Simulation summary

formula & symmetry & system & theory & remark & result \\
\hline
L10 TiAl(111) roughened by a half-monolayer strip of its own atoms between two straight steps & - & step separation ~14.8 Å, 83 Å² surface supercell & r²SCAN + Boltzmann transport & this method missed its lab check on pure metals; a lower electronic state was found but not used & diffuseness 1 - p of electron scattering (share of drift momentum lost, 0 if specular) 0.887; added resistivity times thickness per surface of a thick film (averaged over current directions) 16.18 μΩ cm nm; added resistivity times thickness per surface of a thick film (current along [1-10], parallel to the steps) 10.48 μΩ cm nm; added resistivity times thickness per surface of a thick film (current along [11-2], across the steps) 21.80 μΩ cm nm \\
wurtzite aluminum nitride & No. 186 & Cl substitutional on N (ClN), charge +1, spin 1/2, about Cs symmetry, nucleus: N with 4 Al at 1.85 to 1.93 Å, 1.85 Å from the atom with the most spin, mean of 2 alike & r²SCAN on HSE06 geometries & in a test radical the isotropic part was over 25% off the all-electron value & isotropic ¹⁴N hyperfine coupling a 34.7 MHz; axial ¹⁴N hyperfine coupling b (A∥ = a + 2b) 2.37 MHz \\
dissociative ionization of gas-phase MnBr(CO)₃ by electron impact to give Mn(CO)₃⁺ + Br + 2e⁻ & - & - & PBE0-D3(BJ)//ωB97X-D3(BJ) & not checked against measurements & thermochemical threshold energy at 0 K 10.05 eV \\
amorphous Ga2O3 & - & O atom (neighbours Ga at 1.90 Å (which has 4 O), Ga at 1.91 Å (4 O), Ga at 1.96 Å (5 O); 2.48 Å from the defect) at an O vacancy (charge +2; the missing O was bonded to 3 Ga; nearest metals Ga at 2.3 Å, Ga at 2.4 Å, Ga at 2.7 Å, Ga at 3.0 Å and Ga at 3.3 Å) & r²SCAN & such values missed their lab check; a learned potential made the glass & quadrupole coupling C_Q of ¹⁷O 7.66 MHz; field-gradient asymmetry η 0.17 \\